Q: What does r²SCAN50+SOC give for HgZn4STe4 in R3m (-0.5% uniaxial strain along [1-100])?
A: The calculated band gap is 2.66 eV.

Q: What does LDA give for CoNi2Al3 in #164?
A: The calculated band gap is 0.00 eV.